According to ωB97M-V//ωB97X-D3(BJ), the gas-phase abstraction step Cu(iPr-AMD) + H → Cu(CH3CH(CH2)NC(CH3)NCH(CH3)CH3) + H2 (iPr-amd: N,N'-diisopropylacetamidinate) (remark: this method missed its lab check on transition metals' reaction enthalpies) has a ΔG of reaction at 400 °C and 1 bar of -42.3 kJ/mol.